Task: estimate the r²SCAN+D4 result for CdAsO2Cl (space group P21/m) (with the lattice vectors of CdSbO2Cl).
Answer: frequency of the lowest Γ-point optical mode (negative values denote imaginary frequencies) -262.5 1/cm, average high-frequency dielectric constant 4.031 and n_avg (long-wavelength limit, mean over directions) 2.008

Task: estimate the rigid-ion Morse (force field) result for CaO (+2% (110) biaxial strain, out-of-plane dimension fixed).
Answer: frequency of the lowest Γ-point optical mode (negative values denote imaginary frequencies) 329.4 1/cm

Task: estimate the PBEsol result for Rb3KI4 (space group Cmmm) (ε_biax = -2% in the (001) plane).
Answer: frequency of the lowest Γ-point optical mode (negative values denote imaginary frequencies) 20.30 1/cm, average high-frequency dielectric constant 2.928 and n_avg (long-wavelength limit, mean over directions) 1.711

Task: estimate the PBEsol result for GaInBi2 (space group R3m).
Answer: E_form 0.07 eV/atom

Task: estimate the r²SCAN result for Cs4Sn4BrCl11 (space group Pm).
Answer: calculated E_gap 3.37 eV

Task: estimate the PET-MAD-S 1.6 (machine-learned potential) result for ScAgCuAl (space group F-43m).
Answer: E_form -0.34 eV/atom

Task: estimate the r²SCAN result for Tl3H2Cl (space group Immm) (at 1.5 GPa).
Answer: average volume per atom 20.9 Å³ per atom

Q: What does PET-OMat-S (machine-learned potential) give for In3BN4 (space group P-43m)?
A: The bulk modulus is 152 GPa.

Q: What does r²SCAN-L give for In2NAs (space group Pmc21)?
A: The electronic DOS in a window of about ±0.2 eV centered on the Fermi energy is 0.058 states/eV per atom.

Task: estimate the PBEsol result for YSc2Pt6Pd3 (space group C2/m).
Answer: electronic DOS in a window of about ±0.4 eV centered on the Fermi energy 0.685 states/eV per atom, modulus of rigidity (Hill average) 83.14 GPa, Hill-averaged Young's modulus 218.5 GPa, Γ-point frequency of the computational cell's topmost phonon branch 233.8 1/cm, E_mix (ref. YPt2Pd and ScPt2Pd, both P4/mmm) 9.880 meV atom⁻¹ and Hill-averaged Poisson ratio 0.314

Q: What does MACE-MPA-0 (machine-learned potential) give for Cd3SnTe4 (space group R-3m) (remark: without LO-TO splitting)?
A: The highest phonon wavenumber at q = 0 (without LO–TO splitting) is 121 1/cm.

Task: estimate the MACE-MPA-0 (machine-learned potential) result for LaAuO3 (space group Ama2).
Answer: E_form -2.05 eV/atom